Computed values

- murashkoite (FeP), +2% (010) biaxial strain: DFT-PBEsol distance from phosphorus to the furthest atom in its first coordination sphere 2.604 angstrom, ε⊥ (normal to the (010) plane) -1.803 %
- brookite TiO2 (Pbca), -1.5% biaxial strain in the (100) plane: DFT-PBE distance from titanium to the furthest atom in its first coordination sphere 2.061 angstrom, ε⊥ (normal to the (100) plane) 1.558 %